First-principles data

rev-vdW-DF2 run on monoclinic Cl2OS [P21/c], at 1 GPa finished: lattice parameter a = 8.528 Å, lattice constant b = 5.643 Å, cell parameter along the c axis = 7.267 Å, density = 2.293 g/cm³, nearest-neighbor distance averaged over all atoms = 1.791 Å
r2SCAN meta-GGA run on Rh2CuGe [Fm-3m] finished: lattice parameter a = 5.932 Å, density = 10.88 g/cm³, nearest-neighbor distance averaged over all atoms = 2.569 Å